DFT results

Calculations on a neutral Tl monovacancy (V_Tl) in Fr2TlTaO4 (Imm2, No. 44) (32-atom simulation cell, with respect to the elemental phases) with DFT-PBEsol (remark: doubtful: the cell isn't fully relaxed) yield a formation energy of 1.65 eV.
With PET-MAD-S 1.6 (machine-learned potential), we obtain for Ag4TeSeS6 (P1, No. 1) a formation enthalpy of -0.08 eV/atom.